First-principles data

Compound	System	Functional	Remark	Shortest bond length Ru-Ru [Å]	Longest bond length Ru-Ru [Å]	Bond length Ru-F (to the adsorbate) [Å]
Ru(0001) (clean surface)	surface Ru atom (bonded to 9 Ru, and to F of the adsorbate; level with the adsorbate-free surface's top heavy atom; one of 8 alike) beside the adsorbed product of the step WF5* → WF4* + F* (earlier: WF6 dissociates at its bond to F), adsorbed at an areal density of 0.99/nm²	r2SCAN+rVV10	the product may have lower forms	2.57	2.72	2.28